Computed values

[r2SCAN] Cu₅Ge₂ (R3̄m, rhombohedral): atomic volume = 13.5 Å³ per atom
[HSE06] ZnB2O4 (R-3): atomic volume = 8.4 Å³ per atom
[PBEsol] CaLaCoNiAl₄ (P2₁/m, monoclinic): atomic volume = 18.2 Å³ per atom
[r2SCAN] monoclinic LaBiOS₂: atomic volume = 23.4 Å³ per atom